formula; space group; system; functional; remark; E_form [eV]
Al₅Mn₂Sc; I4/mmm; neutral antisite Al on the Sc sublattice (AlSc), 32-atom cell, from the pure elements; DFT-PBEsol; -; 2.52
Y2TaNbSi2; P-4m2; neutral Ta interstitial, 24-atom cell, from the pure elements; MACE-MPA-0 (machine-learned potential); -; 4.25
HgGeF₆; R3̄; neutral antisite Ge on the Hg sublattice (GeHg), 32-atom cell, from the pure elements; PET-MAD-S 1.6 (machine-learned potential); -; -1.19
Cd₅STe₄; Cm; neutral H interstitial defect (Hᵢ), 30-atom cell, from the pure elements; SevenNet-l3i5 (machine-learned potential); -; 0.62
ZrTi2NiSi4; Pm; neutral Zr vacancy, 32-atom cell, from the pure elements; vdW-DF2; doubtful: it includes the strain energy of another functional's geometry; 1.56
ZnCdTe₂; P3m1; neutral antisite Zn on the Cd sublattice (ZnCd), 36-atom cell, from the pure elements; r2SCAN+rVV10+SOC; doubtful: it includes the strain energy of another functional's geometry; 0.01
SnLa₅Ge₂; Fmmm; neutral Sn vacancy (VSn), 32-atom cell, from the pure elements; PET-OMat-S (machine-learned potential); -; 3.10
Ga₆ZrMg; P4/mmm; neutral Mg vacancy (VMg), 32-atom cell, from the pure elements; r2SCAN+SOC; doubtful; 0.15
ZrTi₂CrN₄; P4/mmm; neutral antisite Ti on the Zr sublattice (TiZr), 32-atom cell, from the pure elements; DFT-r2SCAN; -; -0.47
AlIn₂Mg₉; P4/mmm; neutral antisite Mg on the In sublattice (MgIn), 48-atom cell, from the pure elements; TM; doubtful: it includes the strain energy of another functional's geometry; 0.44
W₂AgYO₈; C2/m; neutral O vacancy (VO) (site 4 of 5), 24-atom cell, from the pure elements; DFT-PBEsol; -; 5.50
Ni₄LaSi; Cmmm; neutral La vacancy (VLa), 36-atom cell, from the pure elements; DFT-r2SCAN; -; 4.08